[r2SCAN+rVV10] zirconium-doped 2H-WS2 (P63/mmc) at a doping level of 7.7×10²⁰ atoms/cm³ (4.17% W-site substitution), bulk layered crystal, periodic array of neutral dopants, at the undoped r2SCAN+rVV10 lattice (remark: not checked against measurements): mean stress-free linear lattice strain = 0.127 %, (c − c₀)/c₀ expected on cell optimisation = -0.988 %, lattice strain ε_⊥c for an unconstrained cell = 0.684 %, dopant lattice expansion coefficient β = (Δa/a)/N = 1.65 Å³, calculated change in E_g due only to the lattice strain from the dopants = -0.060 eV
[r2SCAN+rVV10] technetium-doped 2H-MoS2 (P63/mmc) at a doping level of 7.7×10²⁰ atoms/cm³ (4.17% Mo-site substitution), bulk layered crystal, periodic array of neutral dopants, at the undoped r2SCAN+rVV10 lattice, site symmetry mm2 (remark: not checked against measurements; another form is close in energy, and other methods may prefer it): mean stress-free linear lattice strain = -0.007 %, (c − c₀)/c₀ expected on cell optimisation = -0.076 %, lattice strain ε_⊥c for an unconstrained cell = 0.028 %, dopant lattice expansion coefficient β = (Δa/a)/N = -0.09 Å³, calculated change in E_g due only to the lattice strain from the dopants = -0.005 eV